{"compound": "Mo thermal ALD on Mo(111) with Mo(N(CH3)2)4 as the precursor and O2 as the co-reactant", "system": "doses: 10 Pa for 2 s then 100 Pa for 10 s, with 5 s purges", "method": "a mean-field microkinetic model on rev-vdW-DF2 (worse than guessing on published processes)", "remark": "this model missed its lab check; the growth of metal is probably false, as such processes give oxides; the model has no sink for the precursor's carbon, so any that stays limits growth; saturation is unsure, as dense layers rebuild the surface; rests on which adsorbates are assumed to crowd each other; the precursor may go on decomposing, so the real window may end far lower; the film may be impure", "lowest temperature of the ALD window (scanned from 50 to 400 °C) [°C]": 300}
{"compound": "wurtzite GaN", "space_group": "P63mc", "system": "Sc on Ga's site next to interstitial Be, charge +2", "method": "r2SCAN meta-GGA", "remark": "such values missed their lab check, which had only other elements", "initial-state Ga 2p binding-energy shift from the perfect crystal (mean over 2 atoms 2.0 Å from the defect's centre) [eV]": 1.37, "initial-state Ga 2p binding-energy shift from the perfect crystal (one atom 2.2 Å from the defect's centre) [eV]": 1.04, "initial-state Ga 2p binding-energy shift from the perfect crystal (mean over 2 atoms 3.8 Å from the defect's centre) [eV]": 1.00, "initial-state Ga 2p binding-energy shift from the perfect crystal (one atom 3.9 Å from the defect's centre) [eV]": 1.35}
{"compound": "α-cristobalite SiO2(101) with a single-silanol density of 4.9 nm⁻², plus 0.6 HF/nm²", "system": "recoil ejection of SiF from the surface, 27.94 eV center-of-mass recoil of SiF along the outward normal, with its Si atom 3.13 Å below the highest atom and 3 Si-O bonds to the substrate, cell area 1.63 nm², T = 0 K, one trajectory", "method": "r²SCAN molecular dynamics", "rise of the SiF (at 5.08 fs) [Å]": 0.53, "rise of the SiF (at 10.34 fs) [Å]": 1.03, "rise of the SiF (at 16.95 fs) [Å]": 1.56, "rise of the SiF (at 24.15 fs) [Å]": 2.05, "rise of the SiF (at 32.2 fs) [Å]": 2.53, "rise of the SiF (at 41.64 fs) [Å]": 3.03}
{"compound": "t-phase Hf0.5Zr0.5O2 (P42/nmc) doped with 12.5% Gd (cation-site basis) and 6.25% F (anion-site basis)", "system": "fully relaxed, single Hf14Zr14Gd4O60F4 SQS", "method": "HSE06 hybrid DFT", "remark": "not checked against measurements; the tetragonal cell is distorted, and is tetragonal only on average", "shortest edge of the pseudocubic cell [Å]": 5.124, "middle edge of the pseudocubic cell [Å]": 5.136, "longest edge of the pseudocubic cell [Å]": 5.223}
{"compound": "polar orthorhombic (Pca21) ZrO2 with Y on 12.5% of the cation sites and compensating vacancies on 3.12% of the O sites", "system": "clamped to the polar phase's (001) plane at +2% biaxial strain, in its own lowest orientation, one quasi-random Zr28Y4O62 cell", "method": "HSE06 on r²SCAN+rVV10 geometries", "remark": "not checked against measurements", "calculated band gap (counting any defect levels) [eV]": 4.98}
{"compound": "Mn substituting for Al at the Σ5 (210)[001] symmetric tilt grain boundary in CsCl-type RuAl", "system": "2.51 solute atoms per nm²", "method": "r2SCAN meta-GGA", "shortest Mn-Ru distance [Å]": 2.57, "shortest Mn-Al distance [Å]": 2.74, "shortest Mn-Mn distance [Å]": 2.98, "expansion normal to the boundary, relative to the clean one [Å]": 0.02, "magnetic moment of the Mn solute [μB]": 3.35}
{"compound": "single Ni atom adsorbed at the B step edge (triangular microfacet) of Pt(111)", "method": "transition-state theory on PBEsol", "remark": "the same calculation in r2SCAN+rVV10 missed its lab check on barriers; the prefactor is assumed, and may be tenfold off", "rate per path of descending the step by exchange (25 °C) [s⁻¹]": 4.8, "rate per path of descending the step by exchange (100 °C) [s⁻¹]": 1100, "rate per path of descending the step by exchange (250 °C) [s⁻¹]": 570000, "rate per path of descending the step by exchange (400 °C) [s⁻¹]": 1.8e+07}
{"compound": "cubic OsSi (osmium monosilicide)", "space_group": "Pm-3m, #221", "system": "unsupported 1.87-nm-thick nanosheet with (110) faces, made, 9-layer slab at 300 K, current in the [001] direction", "method": "PBEsol + non-self-consistent spin-orbit coupling on rescaled r²SCAN geometries", "remark": "not checked against measurements", "ballistic conductance per width (Fermi level shifted by -0.2 eV) [G₀/nm]": 16.7, "ballistic conductance per width (Fermi level shifted by -0.1 eV) [G₀/nm]": 15.9, "ballistic conductance per width (Fermi level shifted by +0.1 eV) [G₀/nm]": 12.1, "ballistic conductance per width (Fermi level shifted by +0.2 eV) [G₀/nm]": 12.0}